{"compound": "La4RuCu3", "space_group": "Pmm2, orthorhombic", "method": "HSE06", "electronic DOS in a window of about ±0.4 eV centered on the Fermi energy [states/eV per atom]": 0.644}
{"compound": "Ag3CuAl2", "space_group": "P3m1, trigonal", "system": "Ga on the Al site (GaAl) (site 2 of 2), 1/8 substitution", "method": "r2SCAN+SOC", "electronic DOS in a window of about ±0.4 eV centered on the Fermi energy [states/eV per atom]": 0.275}
{"compound": "Hf3Si2", "space_group": "P4/mbm, tetragonal", "system": "Ni on the Si site (NiSi), 1/12 substitution", "method": "HSE06", "electronic DOS in a window of about ±0.4 eV centered on the Fermi energy [states/eV per atom]": 0.543}
{"compound": "Ag14SnGe", "space_group": "Amm2, orthorhombic", "system": "neutral Ag vacancy (VAg) (site 4 of 7), simulation box of 32 atoms", "method": "PBEsol", "electronic DOS in a window of about ±0.4 eV centered on the Fermi energy [states/eV per atom]": 0.292}